First-principles data

Crystal; Space group; System; Method; Remark; Result
an adlayer of HCOO on Ir(111); -; 1.03 nm² cell; r²SCAN+rVV10//rev-vdW-DF2; a forced packing, past saturation; "E_f/adsorbate (mean) at 10.7 per nm², gas references H2O, CH4 and H2 2.00 eV; E_f/adsorbate (mean) at 11.6 per nm², gas references H2O, CH4 and H2 2.34 eV"
Mg + S⁺ dissociation channel of gas-phase MgS⁺; -; -; ωB97M-V//ωB97X-D3(BJ); not checked against measurements; fragmentation energy at 0 K 4.76 eV
hexagonal GaN; -; Ga-on-N antisite (Ga_{N}), charge +3, spin 1/2, about Cs symmetry; PBEsol on HSE06 geometries; this charge is never the stable one; "combined contribution of all gallium atoms to the net spin magnetisation 0.62 electrons; combined contribution of all nitrogen atoms to the net spin magnetisation 0.38 electrons"
N on O's site in amorphous InGaZnO4 of low density (4.75 g/cm³); -; charge +1, as N bonded to an O, with O bonded to Ga at 1.98 Å, In at 2.31 Å, and N bonded to Ga at 1.96 Å, In at 2.14 Å, In at 2.16 Å; DFT-r2SCAN; "a learned potential made the glass; the holes would rather be in the valence band"; "interatomic distance of the O–N bond 1.564 Å; highest defect-mode frequency in the harmonic, fixed-host approximation 733 cm⁻¹; atoms-in-molecules (AIM) charge on that oxygen atom -0.88 e; atoms-in-molecules (AIM) charge on that nitrogen atom -0.92 e"
Ge; Fd-3m; silicon at a substitutional germanium site at the extrinsic stacking fault on the (111) plane, charge 0, relative to its site in the bulk; HSE06 on r²SCAN geometries (VASP); not checked against measurements; "E_seg (cubic stacking, 1.2 Å from the fault midplane) -0.008 eV; site energy at 2.0 Å from the fault center (hexagonal stacking) 0.010 eV"
otherwise H-terminated Si(001)-(2×1); -; "reaction Si2H6(g) → SiH3* + SiH3* (dissociative adsorption; SiH3 goes to the Si atom and SiH3 to the C atom) at the two atoms of one dimer (bare Si and bare C), 2.36 nm² cell"; HSE06-D3(BJ)//r²SCAN+rVV10; r2SCAN+rVV10 missed its lab check on barriers; "activation barrier from the adsorbed state 0.41 eV; apparent activation energy (TS relative to the separated reactants) -0.25 eV; reverse reaction barrier 2.68 eV; maximum uphill energy along the reaction pathway, from any state to any later one 0.41 eV"
gas-phase dissociation Ni(OH)(Me-amd)⁺ → Ni(Me-amd)⁺ + OH; -; Me-amd: N,N'-dimethylacetamidinato; ωB97M-V//ωB97X-D3(BJ); "not checked against measurements; a ground state's spin is unsure"; fragmentation energy at 0 K 2.78 eV
gaseous SiH3(Me-amd); -; Me-amd: N,N'-dimethylacetamidinato; PBE0-D3(BJ); -; "smallest Si-H interatomic distance, central atom to ligand 1.481 Å; longest Si–H distance from central atom to ligand 1.496 Å; smallest Si-N interatomic distance, central atom to ligand 1.762 Å; longest Si–N distance from central atom to ligand 2.534 Å; intrinsic atomic orbital partial charge on the central silicon 0.77 e; Bader charge of the central Si atom 2.82 e"
substitutional N on the O site in amorphous In-Ga-O (In:Ga = 1:2); -; at an O site originally bonded to Ga at 1.88 Å, Ga at 1.91 Å, Ga at 1.95 Å; DFT-r2SCAN; "a learned potential made the glass; not checked against measurements, and a related check on crystals missed; one site in one model"; "V_O filling energy per ½N2 (charge 0 vacant, -1 occupied, εF at the CBM, negative if energy is released) -0.82 eV; V_O filling energy per ½N2 (charge +2 vacant, -1 occupied, εF at the CBM, negative if energy is released) -0.63 eV"
monoclinic ZrO2; P21/c; Ge on Zr's site next to interstitial O, in its lowest form at each charge; DD-r²SCAN; not checked against measurements; "(0/2-) defect level above the top of the valence band 2.76 eV; rate of change with pressure of ET − EV for the (0/-2) level -24 meV/GPa; pressure coefficient of EC − ε(0/-2) 26 meV/GPa"
monoclinic HfO2; P21/c; Pb on Hf's site, in its lowest form at each charge; HSEsol; not checked against measurements; "trace of the relaxation volume tensor for q = +1, EF at the VBM 4.0 Å3; charge-state +1 relaxation volume, Fermi level pinned to the conduction band edge 5.8 Å3"
gas-phase release of a singly charged oxygen cation from Ir(O)H⁺ to form IrH; -; -; ωB97M-V//ωB97X-D3(BJ); not checked against measurements; fragmentation energy at 0 K 8.93 eV
the reaction (CH3)3CNH2* → (CH3)3CNH* + H* on N/Ti-terminated TiN(100); -; -; r²SCAN+rVV10//rev-vdW-DF2; the same calculation in rev-vdW-DF2 missed its lab check; "transition-state energy relative to the adsorbed reactant 1.03 eV; Ea,app (from the gas-phase reactant) -0.17 eV"
the reaction Ru(EtCp)(dmpd)* + H* → Ru(dmpd)* + EtCpH* on Ru(10-15); -; EtCpH: 1-ethylcyclopentadiene, dmpd: 2,4-dimethylpentadienyl; optB88-vdW//rev-vdW-DF2; this method puts whole depositions too far uphill; reaction energy with each species adsorbed separately -1.35 eV
HF adsorbed on AlN(10-10), with one OH on each top Al and one H on each top N; -; coverage 1.08 per nm², intact; r²SCAN+rVV10; "not checked against measurements; the surface is metastable, as it has a lower form"; adsorption energy, negative when adsorption is favourable -0.80 eV
initially bare Al(110), after adsorbing 4.4 I per nm²; -; reaction 1/2 I2(g) → I(surface), 0.90 nm² cell; RPBE//r²SCAN+rVV10; r2SCAN+rVV10 missed its lab check; "mean ΔE_rxn from zero up to this coverage -1.27 eV; mean differential reaction energy over the coverage step from 2.2 per nm² to this coverage -1.24 eV"